HSE06 ΔSCF on r2SCAN+rVV10 geometries predicts that a C atom (bonded to 3 H and C; one of 2 alike) of intact adsorbed acetone on amorphous HfO2 surface with OH at an areal density of 6.7 nm⁻² (θ = 0.84 nm⁻²) (remark: not checked against measurements; one small patch, and a learned potential made the glass; a bond of the surface opens) has a core-level C 1s binding-energy shift (relative to C bonded to 3 H and C in gaseous acetone) of -1.89 eV.
transition-state theory on r2SCAN+rVV10 gives the reaction Ru(dmbd)(CO)3 → Ru(dmbd)(CO)2* + CO* (Ru(dmbd)(CO)3 = tricarbonyl(2,3-dimethylbutadiene)ruthenium) at a full inhibitor layer of acetic acid (bound by AcOH → C2H3O2* + ½ H2; 6.7 per nm²) on clean Cu(111) (at a gas pressure of 10 Pa, in a 1.48 nm² simulation cell) (remark: not checked against measurements; a higher saddle may lie on the way; a product has no bond to the surface, and might desorb; a surface atom is drawn up, over an unknown barrier; from a constrained structure, not a true saddle; the product can fall back, so it assumes a further step that takes 1 s; with estimated vibrations) a log10 of the net rate per site in s⁻¹, ignoring competing reactions (150 °C) of -37.1, a log10 of the net rate per site in s⁻¹, ignoring competing reactions (250 °C) of -33.2 and a log10 of the net rate per site in s⁻¹, ignoring competing reactions (350 °C) of -30.5.
r²SCAN gives Ru in P63/mmc (in compression along [0001], other stresses relaxed) a true compressive stress (at 12% compressive strain) of 69.4 GPa, a true compressive stress (at 14% compressive strain) of 72.6 GPa, a true compressive stress (at 16% compressive strain) of 70.7 GPa and a true compressive stress (at 18% compressive strain) of 51.5 GPa.
PBEsol on HSE06 geometries predicts that a Sb-for-Si substitution in alpha-quartz SiO2 (charge 0, spin 1/2, about C1 symmetry, nucleus: O with 1 Si at 1.62 Å and 1 Sb at 1.97 Å, 1.97 Å from the atom with the most spin) has an isotropic ¹⁷O hyperfine coupling a of -87.6 MHz, an axial ¹⁷O hyperfine coupling b (A∥ = a + 2b) of -38.8 MHz, a quadrupole coupling eQVzz/h of ¹⁷O of -4.75 MHz and a net spin on the atom (in its Voronoi cell) of 0.232 electrons.